Calculated properties

Task: estimate the DD-r2SCAN result for the sodium–sodium complex (Na_Mg–Na_Mg) in rock salt MgO (global-minimum configuration found for each charge state) (remark: not checked against measurements).
Answer: relaxation volume at charge -1, Fermi level at the top of the valence band 11.1 Å3 and relaxation volume for q = -1, E_F at the CBM 0.7 Å3

Task: estimate the DD-PBE0 on HSE06 geometries result for the hafnium–germanium complex (Hf_Si–Ge_Si) in low quartz (SiO2) (charge -1, spin 1/2, about C1 symmetry, nucleus: O with 1 Ge at 1.79 Å and 1 Hf at 1.92 Å, 1.79 Å from the atom with the most spin) (remark: a lower, rearranged state exists).
Answer: ¹⁷O A_iso -11.0 MHz, anisotropic ¹⁷O hyperfine coupling constant b (A∥ = a + 2b) -4.38 MHz, nuclear quadrupole coupling constant of ¹⁷O -3.84 MHz and spin-up minus spin-down electron count in the atom's Voronoi cell 0.023 electrons

Q: What does r²SCAN give for an O atom (bonded to 2 Ga; 3.72 Å from the defect) at an O vacancy with one H 4.0 Å away (charge +1; as H on metal; the missing O was bonded to 3 Ga; the metals nearest to the vacant site are Ga at 1.7 Å, Ga at 2.1 Å, Ga at 2.4 Å, Ga at 3.0 Å and Ga at 3.4 Å) in amorphous ternary oxide containing gallium and zinc in a mole ratio of 5 to 1 (remark: such values missed their lab check; a learned potential made the glass; includes a lasting rearrangement of the glass)?
A: The C_Q(¹⁷O) is -4.89 MHz and the EFG asymmetry parameter η is 0.76.

Task: estimate the r²SCAN result for a free-standing 3.02 nm thick (0001) film of MoP (P-6m2) (19 atomic layers, both faces Mo-terminated, with 5.5 N atoms/nm² adsorbed in an ordered layer on the top face, 300 K, current along [11-20], by projection on atomic spheres).
Answer: relative contribution of atomic layer 12 from the top (phosphorus) to the ballistic conductance 0.5 %, relative contribution of atomic layer 13 from the top (molybdenum) to the ballistic conductance 8.4 %, relative contribution of atomic layer 14 from the top (phosphorus) to the ballistic conductance 0.5 %, relative contribution of atomic layer 15 from the top (molybdenum) to the ballistic conductance 8.9 %, relative contribution of atomic layer 16 from the top (phosphorus) to the ballistic conductance 0.5 % and relative contribution of atomic layer 17 from the top (molybdenum) to the ballistic conductance 12.3 %

Q: What does BEEF-vdW on rev-vdW-DF2 geometries give for an ordered monolayer of the alcohol C10H5F17O (R-OH → RO* + ½ H2, R = 1H,1H,2H,2H-perfluorodecyl) on unmodified molybdenum (110) (2.38 × 10¹⁴ molecules/cm², 1 per cell) (remark: not checked against measurements)?
A: The ΔE_rxn per molecule (vs uncoated surface + gas, negative if favourable) is -2.22 eV and the work function of the bare surface is 4.80 eV.

Q: What does PBEsol on r2SCAN geometries give for Sn migration by the vacancy mechanism in V2AlC (P63/mmc) (on Al's site, paired with a vacancy of Al) (remark: not checked against measurements)?
A: The E_b(solute–vacancy), with E_b > 0 for attraction is 0.34 eV.

Q: What does r2SCAN on rescaled PBEsol geometries give for cleavage through a sheet of interstitial H in the (100) plane of Fe (Im-3m) (3.22 H per nm² or 1 per 4 primitive cells of the plane, neutral cell, cut between atomic planes 1.39 Å apart) (remark: not checked against measurements)?
A: The change in unrelaxed cleavage energy per H atom with respect to the pristine crystal is -0.12 eV, the rigid-block cohesive strength estimated at the separation of maximum traction in PBEsol is 32.8 GPa and the estimated change in peak cohesive stress (σ_max − σ_max,pure)/σ_max,pure at the PBEsol peak-traction opening is 1.7 %.

Task: estimate the PBEsol on r2SCAN geometries result for tantalum interstitial in amorphous Ta50Si20N30 (geometry-optimized from the largest cavities, site average) (remark: the same calculation in r2SCAN missed its lab check; a learned potential made the glass; other atoms move most in some hops; some hops don't start from their lowest state; an estimate, as the glass settled further at some sites; single hops understate the barrier to diffusion).
Answer: solution energy at the easiest hop's saddle against bulk Ta 1.90 eV

Task: estimate the HSE06 ΔSCF on r2SCAN geometries result for an O atom (neighbours In at 2.11 Å (which has 5 O), In at 2.19 Å (6 O), In at 2.31 Å (6 O), In at 2.34 Å (6 O), In at 2.62 Å (6 O); 2.44 Å from the defect) at an O vacancy (charge +2; the missing O was bonded to 3 In; nearest metals In at 2.2 Å, In at 2.3 Å, In at 2.4 Å, In at 3.1 Å and In at 3.2 Å) in amorphous In2O3 (remark: not checked against measurements; a learned potential made the glass; without the cell's charged background, about 0.2 eV higher per unit of positive charge).
Answer: O 1s core-level binding energy shift relative to the O average in the defect-free film 0.41 eV

Q: What does PBEsol on HSE06 geometries give for the vacancy–gallium complex (v_O–Ga_Ti) in rutile TiO2 (charge 0, spin 1/2, about C1 symmetry, nucleus: Ti with 6 O at 1.86 to 2.03 Å, 2.83 Å from the atom with the most spin) (remark: not checked against measurements; the defect's images may have set the spin's place)?
A: The ⁴⁷Ti QCC is 23.1 MHz.

Q: What does LAK on r2SCAN geometries give for an O atom (neighbours Zn at 2.05 Å (which has 5 O), In at 2.07 Å (5 O), In at 2.20 Å (5 O), In at 2.38 Å (6 O); 3.78 Å from the defect) at an O vacancy (charge 0; the missing O was bonded to 3 In and 1 Zn; nearest metals Zn at 1.8 Å, In at 1.8 Å, In at 2.5 Å, In at 2.7 Å and Zn at 3.8 Å) in amorphous In-Zn oxide (In:Zn = 2:1) (remark: such values missed their lab check; a learned potential made the glass)?
A: The C_Q(¹⁷O) is 4.08 MHz and the EFG asymmetry parameter η is 0.51.

Task: estimate the r2SCAN-D4//ωB97X-D3(BJ) result for the gas-phase ion-pair formation e⁻ + AlMe2(iPr-amd) → AlMe2⁺ + iPr-amd⁻ + e⁻ (iPr-amd: N,N'-diisopropylacetamidinato) (remark: not checked against measurements).
Answer: E_th (thermochemical, 0 K) 9.46 eV

Task: estimate the DD-r2SCAN result for the vacancy–boron complex (v_C–B_C) in diamond (C) (M_tot = 0 μ_B at q = +1, M_tot = 1 μ_B at q = 0).
Answer: generalised configuration coordinate offset ΔQ between the +1 and 0 charge states 0.33 amu^½ Å and maximum atomic displacement between charge states +1 and 0 0.04 angstrom

Task: estimate the r²SCAN result for an In atom (bonded to 5 O; 3.55 Å from the defect) at an O vacancy holding one H (charge +1; as H on metal; the missing O was bonded to 2 In and 2 Zn; nearest metals Zn at 1.8 Å, In at 2.2 Å, In at 2.2 Å, Zn at 2.9 Å and Zn at 3.5 Å) in amorphous In-Ga-Zn-O (In:Ga:Zn = 5:1:3) (remark: not checked against measurements; a learned potential made the glass; without the cell's charged background, about 0.2 eV higher per unit of positive charge; with the core hole its sign may differ).
Answer: initial-state contribution to the In 1s binding energy shift from the average over In atoms in the defect-free film 0.07 eV and In 1s binding energy shift in the initial-state approximation, relative to the same atom without the defect 0.01 eV

Task: estimate the r2SCAN ΔSCF result for an Al atom (bonded to 6 O at 1.76 to 2.17 Å; bonded to the added O; 3.6 Å into the amorphous Al2O3 from the electrode's outer plane) at interstitial O (1.4 Å outside the electrode's outer plane) in a stack of W(110)/a-Al2O3/W(110) MIM structure with 6.2 added oxygen atoms per nm² (remark: atoms' shifts narrowly missed their lab check; one small model of the interface; the stack has a lower, rebuilt form; the frozen core made Al's shifts 12% off in test molecules).
Answer: change in the same atom's Al 2p binding energy on introducing the defect -0.15 eV

Q: What does GGA-PBEsol give for substitutional W on Al sites at the Al3Sc(111)/TiN(111) interface (N-terminated TiN) (1 solute per 0.87 nm², 1:4 surface unit cell match, twist angle 0°, TiN strain -3.4% and -3.4%) (remark: the same calculation in r2SCAN missed its lab check; an idealized interface, with no sites tried inside the TiN; a lower, rearranged form isn't counted; the conductor would break within itself first)?
A: The Δ(2γ_int) per solute atom in the Rice-Wang model, solute on the Al3Sc fracture surface (negative = embrittling) is 0.24 eV.

Task: estimate the LAK on r2SCAN geometries result for an O atom (bonded to 2 In, 1 Ga and 1 Zn; 3.22 Å from the defect) at an O vacancy (charge +2; the missing O was bonded to 1 In, 2 Ga and 1 Zn; nearest metals Zn at 2.4 Å, Ga at 2.5 Å, In at 2.8 Å, Ga at 2.9 Å and Ga at 3.5 Å) in amorphous In-Ga-Zn-O (In:Ga:Zn = 3:2:1) (remark: such values missed their lab check; a learned potential made the glass).
Answer: C_Q(¹⁷O) -2.77 MHz

Q: What does r²SCAN give for V_O–2Cl complex near the interface of a-Al2O3 on a-InGaZnO4 (0.2 Å into the a-InGaZnO4 from interface 1) (remark: one site in one model; a lower structure may be missing; its depth differs with its charge; not checked against measurements)?
A: The binding energy of 2 Cl relative to free atoms (positive = bound), in charge state +2 before and after is 2.33 eV and the E_b relative to 2 free Cl atoms (positive if bound), E_F at the VBM of a-InGaZnO4 is 2.33 eV.

Task: estimate the r²SCAN result for an In atom (bonded to 6 O; 2.86 Å from the defect) at interstitial H (charge -1; as a hydroxyl; nearest metals In at 2.6 Å, Ga at 2.8 Å, In at 2.9 Å, Ga at 3.0 Å and In at 3.1 Å) in amorphous In-Ga-Zn-O (In:Ga:Zn = 2:3:1) (remark: not checked against measurements; a learned potential made the glass; metals trap two of the electrons, and in HSE06 such forms are almost never as stable as charge +1; includes a lasting rearrangement of the glass; without the cell's charged background, about 0.2 eV higher per unit of positive charge; with the core hole its sign may differ).
Answer: initial-state contribution to the In 1s binding energy shift from the average over In atoms in the defect-free film 0.08 eV and In 1s binding energy shift in the initial-state approximation, relative to the same atom without the defect -0.06 eV

Q: What does LAK on r2SCAN geometries give for a Zn atom (bonded to 4 O; 3.27 Å from the defect) at an O vacancy (charge 0; the missing O was bonded to 3 Ga; nearest metals Ga at 1.4 Å, Ga at 2.2 Å, Ga at 2.8 Å, Zn at 3.3 Å and Ga at 3.3 Å) in amorphous ternary oxide containing gallium and zinc in a mole ratio of 2 to 1 (remark: such values missed their lab check; a learned potential made the glass)?
A: The ⁶⁷Zn NMR quadrupolar coupling parameter C_Q is 26.2 MHz.

Task: estimate the PBEsol on rescaled r2SCAN geometries result for cleavage through a sheet of interstitial H in the (100) plane of Ir (Fm-3m) (27.08 H per nm² or 2 per primitive cell of the plane, neutral cell, cut between atomic planes 1.92 Å apart) (remark: not checked against measurements; the guests by themselves already part the crystal).
Answer: energy per unit cross-sectional area to cleave into two relaxed surfaces 0.090 J/m²

Q: What does harmonic transition-state theory on rev-vdW-DF2 give for Cl loss from SiClI2* to give SiI2* and Cl* on the Si-terminated (210) facet of HfSi (axis convention b < c < a) (remark: this method missed its lab check on barriers; only an estimate, as no saddle converged)?
A: The lg(k_fwd/s⁻¹) at 200 °C is 10.5, the lg(k_fwd/s⁻¹) at 300 °C is 10.9, the lg(k_fwd/s⁻¹) at 400 °C is 11.1 and the common logarithm of the rate constant of the back reaction in s⁻¹ per site, at 300 °C and unit coverages is 6.5.

Q: What does optB88-vdW on rev-vdW-DF2 geometries give for an ordered monolayer of the phosphonic acid C12H24F3O3P (R-PO(OH)2 → RPO3H* + ½ H2, R = 12,12,12-trifluorododecyl) on unmodified gold (111) (3.43 × 10¹⁴ molecules/cm², 1 per cell) (remark: this kind of calculation missed its lab check; such changes were mostly too negative; noisy by about 0.05 eV; without the herringbone reconstruction)?
A: The work function change upon coating is -0.03 eV.

Task: estimate the HISS result for substitutional nitrogen (N_O) with additional hydrogen near the a-Al2O3/a-InGaZn4O7 heterointerface (0.3 Å into the a-Al2O3 from interface 1) (remark: one site in one model; a metastable level in HSE06; the same calculation in HSE06 missed its lab check).
Answer: ε(+2/+1) − E_VBM, a-InGaZn4O7 1.30 eV, ε(+1/0) − E_VBM, a-InGaZn4O7 1.34 eV and ε(-1/-2) − E_VBM, a-InGaZn4O7 2.66 eV

Task: estimate the RPBE//r2SCAN+rVV10 result for the reaction Ca(tfac)2* + 2 H* (on O) → Ca vacancy holding 2 H + Ca(tfac)2(g) (tfac = trifluoroacetylacetonate) at a top Ca atom (originally bonded to 5 O) on unpassivated CaO(100) surface (surface area of 1.37 nm² per cell) (remark: not checked against measurements).
Answer: desorption energy (E_des) of the etch product 1.37 eV

Q: What does PBE0-D3(BJ)//ωB97X-D3(BJ) give for gaseous TaO(OH)(OtBu)2 (name: bis(tert-butoxo)(hydroxo)oxotantalum) (remark: not checked against measurements)?
A: The IP_vert is 9.49 eV and the IP_ad is 9.03 eV.

Q: What does LAK on r2SCAN geometries give for a Ga atom (bonded to 4 O; 3.46 Å from the defect) at an O vacancy holding two H (charge +2; as one H on metal and a hydroxyl; the missing O was bonded to 2 Ga and 2 Zn; nearest metals Zn at 1.5 Å, Ga at 1.9 Å, Zn at 2.2 Å, Ga at 2.3 Å and Ga at 3.3 Å) in amorphous In-Ga-Zn-O (In:Ga:Zn = 1:3:2) (remark: such values missed their lab check; a learned potential made the glass)?
A: The ⁷¹Ga quadrupole coupling constant (C_Q) is 16.1 MHz.

Task: estimate the RPBE-D3//r2SCAN+rVV10 result for AlEt3 adsorbed on a free monolayer of WS2 (molecularly adsorbed at 0.72 per nm²) (remark: not checked against measurements; counts from the monomer, though the vapour can be largely dimers).
Answer: adsorbate binding energy E_b (more negative = stronger binding) -0.86 eV

Q: What does r²SCAN give for oxygen vacancy in amorphous In–Sn–O (In:Sn = 1:1) (Fermi level at the conduction band edge, relative to ½O2) (remark: a learned potential made the glass; not checked against measurements)?
A: The standard deviation of the formation energy over sites, charge state +2 is 0.71 eV.

Task: estimate the HSE06 on r2SCAN geometries result for an O atom (bonded to 3 In; 3.18 Å from the defect) at an O vacancy holding two H (charge +2; as one H on metal and a hydroxyl; the missing O was bonded to 2 In and 2 Ga; nearest metals Ga at 2.0 Å, In at 2.3 Å, Ga at 2.3 Å, In at 3.0 Å and In at 3.3 Å) in amorphous ternary oxide containing indium and gallium in a mole ratio of 1 to 1 (remark: such values missed their lab check; a learned potential made the glass; the sign means little, as η is near 1).
Answer: C_Q(¹⁷O) 3.32 MHz

Q: What does HSE give for an O vacancy with added F near the Al2O3/GaN(0001) interface (Al2O3/GaN interface #1 (Ga-polar, (0001)), 1.1 Å on the amorphous Al2O3 side) (remark: one site in one model; its depth differs with its charge)?
A: The net spin polarization N↑ − N↓ in charge state -1 is 0.00 μB, the d_min of the F atom (bond to Al, q = -1) is 1.817 angstrom and the atomic charge of F in the intrinsic atomic orbital basis, charge state -1 is -0.48 e.

Q: What does LAK on r2SCAN geometries give for crystalline BP (F-43m) containing 6.25 O_P impurities per hundred P sites (2.7×10²¹ cm⁻³) (ordered doping, neutral 3m-symmetry centers, lattice parameters constrained to undoped r2SCAN values, excluding spin-orbit coupling) (remark: not checked against measurements)?
A: The energy shift of the top of the valence band on doping, with the cores of the host atoms lined up is -0.227 eV, the retained spectral weight at the valence band maximum (VBM) is 75 %, the percentage contribution of oxygen to the valence band maximum (VBM) is 3.5 %, the valence-band-edge spin splitting ΔE_v (minority − majority) is 0.087 eV, the ΔE_CBM (doped minus undoped, host cores aligned) is 0.042 eV and the spectral weight retained by the conduction band edge is 60 %.